amorphous In-Ga-Zn oxide (In:Ga:Zn = 3:1:2), O atom (bonded to 1 In and 2 Zn at 1.92 to 2.05 Å), defect-free, quenched sample 1 by HSE06 on r2SCAN geometries (remark: such values missed their lab check; a learned potential made the glass) -> NQCC C_Q for ¹⁷O 4.81 MHz
amorphous In-Ga oxide (In:Ga = 1:1), O atom (bonded to 3 Ga at 1.84 to 2.07 Å), defect-free, quenched sample 1 by HSE06 on r2SCAN geometries (remark: such values missed their lab check; a learned potential made the glass) -> NQCC C_Q for ¹⁷O 4.81 MHz